With r²SCAN+rVV10, we obtain for Br6 Cu2 Hg1 K2 in C2/m an E_above_hull of 60 meV atom⁻¹, an energy of cohesion of 2.74 eV per atom, a mass density of 4.49 g/cm3 and a spin-orbit-corrected formation energy per atom of -0.942 eV per atom. Calculations on As4 Hf1 Ni3 Pd1 Ti2 in Pm with r²SCAN yield an average QTAIM atomic volume of Hf of 13.3 Å³, an average QTAIM atomic volume of Ti of 10.3 Å³, an average QTAIM atomic volume of Ni of 12.9 Å³, an average QTAIM atomic volume of Pd of 16.8 Å³ and an average QTAIM atomic volume of As of 20.0 Å³. Calculations on Ag3AuZn6 in P21/m with r²SCAN yield a N(EF) including spin-orbit coupling of 0.24 per eV per atom. With HSE, we obtain for Mg4Mn5Te3O18 in C2/c a magnitude of the largest Mn magnetic moment within atomic spheres of 4.13 μ_B. Calculations on B2 Br15 Y10 in P-1 with r²SCAN+rVV10 yield an Y 4d projected DOS at the Fermi level (states/eV per Y atom) of 0.76, a B 2p projected DOS at the Fermi level (states/eV per B atom) of 0.021 and a Br 4p projected DOS at the Fermi level (states/eV per Br atom) of 0.029. With r²SCAN, we obtain for Fe2 Mn1 Pd9 in P4/mmm a logarithmic volume derivative of the magnetic moment of 0.09 and a K of 179 GPa. Calculations on Rb2K2ZnBi2 in R-3m with r²SCAN+rVV10 yield an average QTAIM charge of Rb of 0.72 e, an average QTAIM charge of K of 0.75 e, an average QTAIM charge of Zn of -0.15 e and an average QTAIM charge of Bi of -1.39 e. With r²SCAN, we obtain for La5 S8 Y3 in R-3m a ħω_p (intraband, unscreened) of 5.24 eV, a position of the lowest plasmon resonance of 12.09 eV, a plasmonic quality factor −ε1/ε2 at 633 nm of 1.8, a solar absorptance αs (opaque) of 32 %, a visible transmittance T_vis at a film thickness of 10 nm of 74 % and a width of the hyperbolic region of 0.00 eV. With r²SCAN+rVV10 shifted to the HSE06 gap, we obtain for Ag2 Br8 Sr3 in C2/m a photon energy hν at the 1 per micron onset of direct absorption of 4.38 eV, a calculated energy difference ΔE (absorption onset minus band gap) of 0.30 eV, a photon energy hν at the 10 per micron onset of direct absorption of 4.79 eV, a direct contribution to the absorption coefficient at 589 nm of 0.00 per μm and a photovoltaic efficiency limit of a 0.5 μm film from direct optical transitions of 0.0 %. Calculations on Cr1 Ga1 O6 W1 in P42nm with r²SCAN+U yield a volume of 10.4 Å³/atom. Calculations on Rb2 S1 Se1 Si1 Te1 in C2/m with HSE yield a calculated direct gap Eg^dir of 3.02 eV, a calculated band-gap energy (incl. SOC) of 2.89 eV and a calculated minimum direct band gap with spin-orbit coupling of 2.89 eV. Calculations on Ca1 Mg4 Sn2 in P42/mnm with r²SCAN yield a distance between the nearest magnesium and tin atoms of 2.91 Å and a distance between the nearest calcium and tin atoms of 3.45 Å. Calculations on Li2 O4 Pb1 Sr1 in I-42m with r²SCAN yield a valence-band separation Ev1 − Ev2 of 0.00 eV. Calculations on Ac1 Fe1 Hf1 O5 in C2/c with HSE yield a calculated band-gap energy of 4.43 eV. With r²SCAN+rVV10, we obtain for Al1 At4 Au1 in I-4 a volume of 40.2 Å³/atom. Calculations on ZrMoFe4 in F-43m with r²SCAN yield an occupation n_4d per Zr atom of 3.2, a mean energy of the filled zirconium 4d states measured from the Fermi level of -2.14 eV, an occupation n_4d per Mo atom of 5.4, a mean energy of the filled molybdenum 4d states measured from the Fermi level of -1.77 eV, an occupation n_3d per Fe atom of 6.7 and a mean energy of the filled iron 3d states measured from the Fermi level of -2.49 eV. Calculations on Bi2 Cl1 O4 Sc1 in P4/mmm with r²SCAN shifted to the HSE06 gap yield a refractive index for 589 nm light polarised normal to the c axis of 2.37 and a c-axis refractive index at 589 nm of 2.33. With r²SCAN, we obtain for IrPTe in Pbca a Pugh's ratio B/G of 1.56, a vl of 5.34 km s⁻¹, a speed of sound (transverse waves) of 3.14 km s⁻¹, an average sound velocity of 3.48 km s⁻¹, a θ_Debye of 389 K and a theoretical minimum κL of 0.91 W/(m K). Calculations on Bi2 In1 O7 Ta1 in Imma with r²SCAN yield an average QTAIM charge of Bi of 2.01 e, an average QTAIM charge of In of 1.99 e, an average QTAIM charge of Ta of 3.05 e and an average QTAIM charge of O of -1.29 e. With r²SCAN, we obtain for Pd1 Zn1 Zr6 in Pm-3 a volume of 20.6 Å³/atom. With r²SCAN+U, we obtain for MnUF6·3H2O in C2/c a Pugh's ratio B/G of 2.12, a vl of 4.34 km s⁻¹, a speed of sound (transverse waves) of 2.34 km s⁻¹, an average sound velocity of 2.61 km s⁻¹, a θ_Debye of 359 K and a theoretical minimum κL of 1.1 W/(m K). Calculations on Ba2NiO4 in I4/mmm with r²SCAN+U yield a shear modulus of 46.9 GPa, a Young's modulus of elasticity of 121 GPa, a lateral contraction ratio ν of 0.29, a mass density of 6.38 g/cm3, a K of 94.1 GPa and a universal anisotropic index of 0.39. Calculations on Ga3 Mg2 in P4/mbm with r²SCAN yield an average QTAIM charge of Mg of 1.54 e and an average QTAIM charge of Ga of -1.03 e. Calculations on Ga1 In1 Rh1 in Pnma with r²SCAN yield a CIE 1976 lightness of 75, a CIELAB red-green coordinate a* of 0.00, a CIELAB b* (+ yellow, − blue) of 1 and a colour coordinate C* (CIELAB) of 1.